First-principles data

compound, symmetry, system, theory, remark, work function φ [eV]
Bi1 Fr3, -, "slab model of the (110) surface, about 10 Å thick, with cesium in place of the outermost francium", DFT-PBEsol, -, 2.32
Z phase (NbCrN), -, "(110) surface, 6.4 Å thick film", optB88-vdW, -, 3.68
C5 Nb2 Ti3(100) surface, "C2/m, No. 12", 17.8 Å thick film, v2-sregTM, -, 3.99
ordered Hf0.5Ti1.5BiP(11-20) surface, "P3m1, No. 156", 3.7 Å thick film, BEEF-vdW, -, 4.69
ordered Sn0.4Si0.2Ge0.4(010) surface, "C2/m, No. 12", 5.7 Å thick film, DFT-r2SCAN, -, 4.34
Fe2 Ir1(001) surface, "Cmcm, No. 63", 10.1 Å thick film, DFT-HSE06, not the ground state; doubtful, 4.72
Ca2Pd6Ga, C2/m, "(001) surface, 5.9 Å film", DFT-PBEsol, doubtful, 4.97
Al3 Co2 Cu1(101) surface, "P4/mmm, No. 123", 13.4 Å thick film, HSE12s, "doubtful: the cells may be in different spin or electronic states, so their differences needn't come from the stated change", 3.88
ordered Hf0.75Zr0.25Se0.25Te1.75, -, "hafnium-site bismuth (site 1 of 3) in a sheet, 1 of 12 replaced", DFT-HSE06, doubtful, 5.35
Hf1 S2 Se2 V1, "Pm, No. 6", "two-dimensional structure, 2-layer", DFT-r2SCAN, doubtful, 5.99
Al1 Cu1 Ni2(100) surface, "I4/mmm, No. 139", 3.7 Å thick film, DFT (LDA), -, 4.93
Al, -, "slab model of the (10-11) surface, about 11 Å thick, with cobalt in place of the outermost aluminum", DFT-r2SCAN, -, 4.49
Ir1 Sr1 Zn2(11-20) surface, "R-3m, No. 166", 6.4 Å thick film, DFT-PBEsol, doubtful: the cell's symmetry or starting geometry may have kept it from a lower structure, 3.69
Cr3 V1(001) surface, "Cmcm, No. 63", 4.0 Å thick film, DFT-HSE06, -, 4.65
B2 P1 Sb1(11-20) surface, "R3m, No. 160", 5.2 Å thick film, DFT-r2SCAN, -, 5.51
Ir1 Mn1 Ta1 Ti1, -, "slab model of the (110) surface, about 9 Å thick, with palladium in place of the outermost iridium", DFT-r2SCAN, -, 4.52
C2 Hf2 N3 Zr3(110) surface, "I4/mmm, No. 139", 9.2 Å thick film, DFT-HSE06, -, 2.46
Sb1 Te2 Ti2, "R-3m, No. 166", "two-dimensional structure, 3-layer", r2SCAN+SOC, -, 4.79
Au1 Ge1 La1, -, "slab model of the (11-20) surface, slab thickness of about 9 Å, indexed in the ordered cell, Au atoms nearest the surface replaced with Ag", HISS, -, 3.48
B2 F2 O3 Sn1, "P31m, No. 157", "two-dimensional structure, 5-layer", r2SCAN+rVV10, doubtful, 10.07
Fr2Ni3Te4, Fmmm, "(110) surface, 5.7 Å film", DFT-PBEsol, -, 2.91
Au1 Sn4(110) surface, "I41/a, No. 88", 8.8 Å thick film, DFT-r2SCAN, -, 4.11
Mg3 Rh4 W1(100) surface, "I4/mmm, No. 139", 8.7 Å thick film, r2SCAN+D3(BJ)-ATM, -, 4.41
Hf1 Si1 Ti1, -, "slab model of the (101) surface, slab thickness of about 10 Å, indexed in the ordered cell, Ti atoms nearest the surface replaced with Ta", DFT-PBEsol, -, 3.50
Ga1 Hf2 N1(10-10) surface, "P63/mmc, No. 194", 13.8 Å thick film, HSE12, -, 4.00
Mn3 Sn1, -, "slab model of the (10-10) surface, ~9 Å thick", DFT-r2SCAN, doubtful, 4.46
Au1 Pd1, -, "slab model of the (100) surface, t_film ≈ 9 Å, surface ∥ parent {0001}_hex, Hg replacing the outermost Au", DFT (LDA), "doubtful: the cells may differ in a second way, such as a distortion that only some of them made, so their differences needn't come from the stated change", 5.13
Ag4 Se5 Sn2(10-11) surface, "R-3m, No. 166", 7.2 Å thick film, DFT-PBEsol, -, 5.12
Nb1 Ti5(010) surface, "Amm2, No. 38", 4.9 Å thick film, DFT-PBEsol, -, 3.50
As1 La1 O1 Rh1(100) surface, "P4/nmm, No. 129", 6.1 Å thick film, AM05, -, 3.22
Au4 Ba3 Cu2(110) surface, "C2/m, No. 12", 8.5 Å thick film, DFT-PBEsol, -, 2.89
Au3 Pd4 Ti4(101) surface, "I4/mmm, No. 139", 9.9 Å thick film, DFT-PBEsol, -, 3.98